Computed values

Task: estimate the r2SCAN on HSE06 geometries result for a W-for-Ga substitution in monoclinic Ga₂O₃ (charge +1, spin 1, on the Ga site with 6 O at a mean 2.00 Å, about C1 symmetry, nucleus: Ga with 6 O at 1.91 to 2.13 Å, 3.13 Å from the atom with the most spin).
Answer: quadrupole coupling eQVzz/h of ⁶⁹Ga 9.15 MHz and net spin on the atom (in its Voronoi cell) 0.015 electrons

Q: What does RPBE at r2SCAN's lattice give for the P–P complex (P_C–P_Si) in 4H-SiC (space group No. 186) (4H polytype, charge 0, Cs symmetry, local vibrational mode: the 3rd highest of 3, mostly of atoms other than the defect's P, in a phonon gap) (remark: its lab check passed, but had no case like this)?
A: The harmonic wavenumber is 697 cm-1.

Task: estimate the optB88-vdW on rev-vdW-DF2 geometries result for an ordered monolayer of the phosphonic acid C18H39O3P (R-PO(OH)2 → RPO3H* + ½ H2, R = octadecyl) on bare Ru(0001) surface (remark: not checked against measurements; a small difference, which magnifies errors).
Answer: reaction energy per added molecule (on going from 3.17 to 3.97 per nm², negative if favourable) -4.8 eV and reaction energy per added molecule (on going from 3.97 to 4.54 per nm², negative if favourable) -4.6 eV

Task: estimate the optB88-vdW//rev-vdW-DF2 result for the elementary step HCOOH(ad) → CHOH(ad) + O(ad) on acac-modified Rh(111) (ligand density 1.3 nm⁻²) (1.57 nm² cell, acac: acetylacetonate) (remark: the same calculation in rev-vdW-DF2 missed its lab check on clean surfaces' barriers; the barrier may be too high, as the path starts above the reactants' lowest state).
Answer: activation barrier from the adsorbed reactant 1.05 eV and reverse activation barrier from the separately adsorbed products 0.96 eV

Task: estimate the r2SCAN on HSE06 geometries result for Ni on Hf's site in HfSiO4 (space group I41/amd) (charge 0, spin 1, about C1 symmetry, nucleus: O with 1 Si at 1.62 Å, 1 Ni at 2.12 Å and 1 Hf at 2.17 Å, 2.12 Å from the atom with the most spin).
Answer: quadrupole coupling eQVzz/h of ¹⁷O 3.38 MHz and net spin on the atom (in its Voronoi cell) 0.034 electrons

Task: estimate the rev-vdW-DF2 result for the band of the bend of OH bonded to two Hf (the 3rd highest in wavenumber of 6 such; 3 modes per cell) on OH-terminated amorphous HfO₂ (6.7 OH nm⁻²) (1.2 nm² cell) (remark: not checked against measurements; one small patch, and a learned potential made the glass).
Answer: infrared intensity (per cell, field normal to the surface) 48 km/mol

Task: estimate the rev-vdW-DF2 result for a Sn cluster of 4 atoms on the Si(111) surface, each top Si site bearing a single CH₃ (lowest form found, unreacted with the surface) (remark: the same calculation in r2SCAN+rVV10 missed its lab check; may include a change of the surface itself).
Answer: energy to detach one atom as an isolated adatom 3.31 eV

Task: estimate the DD-RSH-CAM result for a Gd-for-Al substitution in Al₇GaN₈ (space group No. 8) (an ordered alloy, on the 2a site with 4 N neighbours at a mean 1.90 Å).
Answer: zero phonon line (electron capture at charge +1) 5.17 eV, relaxation energy (electron capture at charge +1) 0.74 eV, mean phonon energy (electron capture at charge +1) 70 meV, lower bound on the Huang Rhys factor (electron capture at charge +1) 10.7, classical barrier to nonradiative capture (electron capture at charge +1) 6.59 eV and emission peak if radiative (electron capture at charge +1) 4.43 eV